Compound & Space group & Method & Lowest optical phonon at the zone centre (negative if imaginary) [cm⁻¹] \\
\hline
Cd4 Ge1 N8 Si3 & P1 & SevenNet-0+D3(BJ) (machine-learned potential) & 88.14 \\